Simulation summary

## ordered Hf0.5Zr1.5C (R-3m), compare: mixture
BEEF-vdW results
formation energy calculated with the BEEF-vdW functional: -0.640 eV atom⁻¹
BEEF-vdW ensemble spread in E_form: 0.145 eV atom⁻¹
spread of ΔE = E − E(competing-phase mixture): 5 meV/atom
share of ensemble functionals that energetically favor it over the mixture of competing phases: 23 %

## Al3O4(OH) (Cc), compare: mixture
BEEF-vdW results
formation energy calculated with the BEEF-vdW functional: -2.643 eV atom⁻¹
BEEF-vdW ensemble spread in E_form: 0.328 eV atom⁻¹
spread of ΔE = E − E(competing-phase mixture): 5 meV/atom
share of ensemble functionals that energetically favor it over the mixture of competing phases: 0.00 %

## NiB3 (Pm-3), compare: mixture
BEEF-vdW results
formation energy calculated with the BEEF-vdW functional: -0.064 eV atom⁻¹
BEEF-vdW ensemble spread in E_form: 0.040 eV atom⁻¹
spread of ΔE = E − E(competing-phase mixture): 8 meV/atom
share of ensemble functionals that energetically favor it over the mixture of competing phases: 0.00 %

## YMgFe2 (Pmma), compare: mixture
BEEF-vdW results
formation energy calculated with the BEEF-vdW functional: -0.057 eV atom⁻¹
BEEF-vdW ensemble spread in E_form: 0.064 eV atom⁻¹
spread of ΔE = E − E(competing-phase mixture): 67 meV/atom
share of ensemble functionals that energetically favor it over the mixture of competing phases: 50 %

## Mo5P3 (P2_1/m), compare: mixture
BEEF-vdW results
formation energy calculated with the BEEF-vdW functional: -0.475 eV atom⁻¹
BEEF-vdW ensemble spread in E_form: 0.145 eV atom⁻¹
spread of ΔE = E − E(competing-phase mixture): 11 meV/atom
share of ensemble functionals that energetically favor it over the mixture of competing phases: 2 %

## Mo3C2H (P6_3/mmc), compare: mixture
BEEF-vdW results
formation energy calculated with the BEEF-vdW functional: -0.045 eV atom⁻¹
BEEF-vdW ensemble spread in E_form: 0.117 eV atom⁻¹
spread of ΔE = E − E(competing-phase mixture): 29 meV/atom
share of ensemble functionals that energetically favor it over the mixture of competing phases: 0.00 %

## Ta4N (C2/m), compare: mixture
BEEF-vdW results
formation energy calculated with the BEEF-vdW functional: -0.502 eV atom⁻¹
BEEF-vdW ensemble spread in E_form: 0.081 eV atom⁻¹
spread of ΔE = E − E(competing-phase mixture): 8 meV/atom
share of ensemble functionals that energetically favor it over the mixture of competing phases: 33 %

## Nb6Si (C2/m), compare: mixture
BEEF-vdW results
formation energy calculated with the BEEF-vdW functional: -0.253 eV atom⁻¹
BEEF-vdW ensemble spread in E_form: 0.064 eV atom⁻¹
spread of ΔE = E − E(competing-phase mixture): 7 meV/atom
share of ensemble functionals that energetically favor it over the mixture of competing phases: 11 %

## Ta5C3 (Cm), compare: mixture
BEEF-vdW results
formation energy calculated with the BEEF-vdW functional: -0.605 eV atom⁻¹
BEEF-vdW ensemble spread in E_form: 0.154 eV atom⁻¹
spread of ΔE = E − E(competing-phase mixture): 4 meV/atom
share of ensemble functionals that energetically favor it over the mixture of competing phases: 85 %